DFT results

Formula  Space group  Case  Method  Remark  Result
Ti3ZnCN  P-3m1  neutral C monovacancy (VC), 48-atom supercell, referenced to the pure elements  hybrid DFT (HSE06)  doubtful: it includes the strain energy of another functional's geometry  E_f 2.73 eV
(001) intermetallic MoIr2 surface  I41/amd  film thickness 5.8 Å  DFT (r2SCAN)  -  work function 4.97 eV
rubidium chromium chloride Rb2CrCl4  I4/mmm  (001) surface, film thickness 7.9 Å  DFT (PBEsol)  -  calculated E_g 0.00 eV
intermetallic Ag17Cu3  P1  -  DFT (r2SCAN)  doubtful  average DOS within approximately ±0.4 eV of the Fermi level 0.237 states/eV per atom